rhombohedral NaSc2BiO6 (#146), at 8 GPa | revPBE0+SOC | average volume per atom: 12 A^3/atom